First-principles data

crystal & symmetry & expt. & functional & remark & result \\
\hline
Ca3Ga2O6 & No. 139 & - & HSE06 & - & theoretical minimum direct energy gap 4.18 eV; theoretical electronic band gap E_g with SOC included 3.29 eV; calculated density 4.382 g/cm^3; energy relative to competing phases 86 meV per atom \\
PuNi3-type ThFe3 & R-3m & saturation moment per atom 1.03 μB (PuNi3 type, 0 K) & r²SCAN & - & maximum local magnetic moment 2.75 Bohr magnetons; J_s 1.16 T; absolute DOS spin polarization at E_F 45 %; ferromagnetic stabilization energy relative to the lowest competing magnetic order 20 meV per magnetic atom \\
Sr2HfS4 & No. 61 & - & HSE06 & - & theoretical band gap E_g 2.41 eV \\
Y3Rh2Cu & No. 164 & - & r²SCAN & - & net magnetization 0.00 μB per atom \\
Ti3ZnO & Cmcm & - & r²SCAN & - & compression modulus 159 GPa \\
BaPr3Ni2O8 & Amm2 & - & r2SCAN+U & - & average volume per atom 13.4 Å³/atom \\
ZrCrAs & P-62m & - & r²SCAN & - & elastic shear modulus 69 GPa; elastic modulus 173 GPa \\
Gd3InO6 & No. 148 & - & r²SCAN & - & average volume per atom 15.1 Å³/atom \\
ZnIn2SiN4 & No. 121 & - & r²SCAN & - & average volume per atom 12.7 Å³/atom \\
Sr5Cr3F19 & No. 1 & - & HSE06 & - & theoretical minimum direct energy gap 4.65 eV \\
19H-SiC & P3m1 & SiC (phase not stated): bulk modulus 220 GPa (approximate) & r²SCAN & - & compression modulus 228 GPa \\
BaPd2In & No. 62 & - & r²SCAN & - & net magnetization 0.00 μB per atom \\
Be2Ge2AsP3 & C2 & - & r²SCAN & - & elastic shear modulus 68 GPa; elastic modulus 161 GPa \\
PdCrSbO6 & No. 102 & - & r2SCAN+U & - & calculated density 6.47 g/cm^3; energy relative to competing phases 7 meV per atom \\
NdNi2Bi2 & No. 129 & - & r²SCAN & 4f moments left out & net magnetization 0.00 μB per atom \\
SrReO4 & No. 60 & - & r²SCAN & the magnetic order is undecided & net magnetization 0.17 μB per atom \\
La4Ni3Ge & No. 25 & - & r²SCAN & - & enthalpy of formation -0.43 eV atom⁻¹ \\
K3NaRu2O8 & No. 164 & - & HSE06 & - & redshift of the HSE06 gap E_g upon FM alignment of the moments 0.13 eV; HSE06 electronic gap with all magnetic moments aligned parallel 2.42 eV \\
SrAs2S4 & P1 & - & r²SCAN & - & elastic shear modulus 10 GPa; elastic modulus 25 GPa \\
Ta3SiC & No. 63 & - & r²SCAN & - & net magnetization 0.00 μB per atom \\
half-Heusler ZrPdSn(210) surface & - & - & r²SCAN & - & surface energy per unit area 1.86 J/m2 \\
ScAsTe & No. 62 & - & r2SCAN+rVV10 & - & enthalpy of formation -1.14 eV atom⁻¹ \\
Ruddlesden–Popper Ba3Zr2O7 & - & - & G0W0 with spin-orbit coupling & - & theoretical band gap E_g 5.19 eV \\
chalcopyrite BeGeAs2 & - & - & r²SCAN & - & r2SCAN high-frequency relative permittivity 11.08 \\
MnZnGa(11-20) surface & No. 194 & - & r²SCAN & - & surface energy per unit area 0.92 J/m2 \\
potassium tetrachloroplumbate(II) & No. 55 & - & HSE06 & - & theoretical band gap E_g 4.30 eV \\
NiAs-type titanium monosulphide & - & - & r²SCAN & - & elastic shear modulus 83 GPa; elastic modulus 210 GPa \\
SrNi2As4 & Fddd & - & r²SCAN & - & elastic shear modulus 22 GPa; elastic modulus 59 GPa \\
Ti6PdGe & Pm-3 & - & r²SCAN & - & compression modulus 137 GPa \\
LiHP2O6 & No. 15 & - & HSE06 & - & theoretical minimum direct energy gap 7.81 eV \\
Ba5Hg & C2/m & - & r²SCAN & - & average volume per atom 57.2 Å³/atom \\
Cd2Zn & No. 225 & - & r²SCAN & - & relative energy of the rutile phase 191 meV per atom \\